Calculated properties

1. HgPbSe$_{2}$ (P$\bar{4}$m2), +3% biaxial strain in the (110) plane: r²SCAN total energy per atom referenced to zero strain 2.987 meV/atom, average in-plane stress (tensile positive) 0.441 GPa
2. TaW$_{4}$ (R$\bar{3}$m): r2SCAN+SOC DOS near E$_{F}$ (about ±0.2 eV) 0.352 states/eV per atom
3. MoMn2Al (Fm-3m): LDA DOS near E$_{F}$ (about ±0.2 eV) 0.900 states/eV per atom, mean magnitude of the group velocity on the Fermi surface 2.108 10⁵ m/s, spin polarization P close to the Fermi level -77.34 %, largest single-site spin moment (m$_{max}$) 0.685 μB
4. NaOsO$_{3}$ (R$\bar{3}$c): LDA net magnetization 0.00 μ_B/atom
5. HfPd$_{2}$Al (P4/mmm): GGA-PBEsol calculated energy band gap 0.00 eV [lab value: HfPd2Al (L2_1, Fm-3m): band gap 0 eV (a metal, no gap)]
6. RbPbTlBr$_{6}$ (P312), +1.5% biaxial strain in the (11-20) plane: DD-r2SCANH calculated minimum direct energy gap 3.598 eV
7. germania (I4$_{1}$/amd): r²SCAN minimum optical phonon frequency ω$_{min}$ at the Γ point (imaginary modes negative) 202.0 cm⁻¹
8. Sn$_{2}$Ge$_{4}$SiC (Fmm2), +2.4% uniaxial strain along [001], other dimensions held: r²SCAN DOS near E$_{F}$ (about ±0.2 eV) 0.035 states/eV per atom, total energy per atom referenced to zero strain 5.075 meV/atom, uniaxial stress (+ tensile, − compressive) 3.047 GPa
9. WMoN2 (P3m1): GGA-PBEsol V/N 11.5 A^3/atom
10. NaLiCdO$_{2}$ (P3m1), +3% biaxial strain in the (11-20) plane: r2SCAN+D4 calculated minimum direct energy gap 1.337 eV
11. Cu$_{5}$NiSn$_{2}$ (I4/mmm): r²SCAN DOS near E$_{F}$ (about ±0.4 eV) 0.362 states/eV per atom, highest Gamma-point phonon wavenumber of the calculated cell 231.0 cm⁻¹
12. CdHg$_{2}$Zn$_{2}$Te$_{5}$ (R3m): HSE06 calculated energy band gap 0.77 eV